DFT results

chalcopyrite AgGaS2 (I-42d) by vdW-DF3-opt2 => density 4.66 g/cm3, decomposition energy (negative if stable) -67 meV/atom; vs measured: density = 4.72 g/cm³ (chalcopyrite, X-ray)
FeAsS (P21/c) by DFT-PBE => net magnetization 0.00 μB/atom
Cu2Tl2O3 (C2/m) by r2SCAN+rVV10 => density 8.41 g/cm3, decomposition energy (negative if stable) 62 meV/atom, cohesive energy (E_coh) 3.76 eV/atom, N(EF) 0.20 per eV per atom
Ti3N4 (C2/m) by the RPA on formation and cohesion (on PBEsol's orbitals) (remark: from hcp Ti) => compound formation energy from RPA total energies -1.39 eV/atom
PbF2 (P21/m) by hybrid DFT (HSE06) => theoretical VBM–CBM gap 5.55 eV; vs measured: PbF2 (cubic, Fm-3m): band gap = 5.0 eV
Yb2LiCl6 (P-31m) by DFT (r2SCAN) => largest atom-resolved magnetic moment 0.49 μ_B, magnetization 0.05 T, spin polarization ratio at the Fermi energy (absolute value) 100 %
MgRuRhBi (F-43m) by DFT (r2SCAN) => density 10.95 g/cm3, cohesive energy (E_coh) 4.03 eV/atom, N(EF) 0.28 per eV per atom
ZnBa2F6 (I4/mmm) by PBE0 => cell volume per atom 15.4 A^3/atom